First-principles data

| Formula | Symmetry | Case | Functional | V/N [Å³/atom] |
|---|---|---|---|---|
| Sn7Ge15IrO44(AsO4) | P1 | no spin | r2SCANh | 13.1 |
| Mo12FeSi3 | Pmmm | - | r²SCAN | 14.6 |
| Bi$_2$MnHo$_6$ | P$\bar{6}$2m | - | r²SCAN | 28.2 |
| Nb$_{16}$CuBa$_7$O$_{48}$ | P1 | - | r2SCANh | 13.9 |
| Sn$_3$HfBi$_4$Ba$_4$K$_4$O$_{24}$ | I4mm | - | r²SCAN | 14.4 |
| LaPt4Ga | Cmmm | - | r²SCAN | 18.4 |
| Au4Cd2In | I4/mmm | - | r²SCAN | 19.2 |
| TiGe$_6$NbMoF$_{24}$ | C2/c | - | r2SCAN+U+rVV10 | 14.9 |
| Nd$_2$O$_5$C | Cmcm | - | r²SCAN | 13.6 |
| Mn$_3$O$_{10}$Se$_3$ | C2/m | - | r²SCAN | 13.9 |
| RbHf7N8 | P-6m2 | - | r²SCAN | 12.6 |
| BeCa$_{16}$Ba$_7$Br$_{48}$ | P31m | - | r²SCAN | 36.7 |